Calculated properties

r2SCAN+SOC gives n-type carriers in rock-salt praseodymium monobismuthide (remark: The undoped crystal's own electrons and holes change the coefficient by 10 μV/K or more up to 10²¹ per cm³ at 300 K, up to 10²¹ at 600 K and up to 10²¹ at 900 K, and the second set's often at heavier doping and lower temperature too. Those values hang on the overlap, and on giving electrons and holes the same relaxation time. r2SCAN can close a real gap. In the DFT code and without spin-orbit coupling, HSE06 gives these bands no gap) an absolute Seebeck coefficient S(T = 300 K) at doping level N = 1e+18 cm⁻³ of -13 μV/K, an absolute Seebeck coefficient S(T = 300 K) at doping level N = 1e+19 cm⁻³ of -13 μV/K, an absolute Seebeck coefficient S(T = 300 K) at doping level N = 1e+20 cm⁻³ of -13 μV/K and an absolute Seebeck coefficient S(T = 300 K) at doping level N = 1e+21 cm⁻³ of -13 μV/K. r2SCAN+SOC gives holes in the valence band of CuMg2InS4 (I-42m, #121) an absolute Seebeck coefficient S(T = 300 K) at doping level N = 1e+18 cm⁻³ of 729 μV/K, an absolute Seebeck coefficient S(T = 300 K) at doping level N = 1e+19 cm⁻³ of 531 μV/K, an absolute Seebeck coefficient S(T = 300 K) at doping level N = 1e+20 cm⁻³ of 337 μV/K and an absolute Seebeck coefficient S(T = 300 K) at doping level N = 1e+21 cm⁻³ of 163 μV/K. r2SCAN+SOC predicts that holes in the valence band of zircon-type lutetium vanadate (I41/amd, #141) (remark: The holes are so heavy that they may hop rather than move in bands, which the calculation assumes) has an absolute Seebeck coefficient S(T = 300 K) at doping level N = 1e+18 cm⁻³ of 798 μV/K, an absolute Seebeck coefficient S(T = 300 K) at doping level N = 1e+19 cm⁻³ of 600 μV/K, an absolute Seebeck coefficient S(T = 300 K) at doping level N = 1e+20 cm⁻³ of 402 μV/K and an absolute Seebeck coefficient S(T = 300 K) at doping level N = 1e+21 cm⁻³ of 214 μV/K. HSE06+SOC predicts that n-type carriers in TlAgS (Pnma, #62) has an absolute Seebeck coefficient S(T = 300 K) at doping level N = 1e+18 cm⁻³ of -408 μV/K, an absolute Seebeck coefficient S(T = 300 K) at doping level N = 1e+19 cm⁻³ of -214 μV/K and an absolute Seebeck coefficient S(T = 300 K) at doping level N = 1e+20 cm⁻³ of -60 μV/K.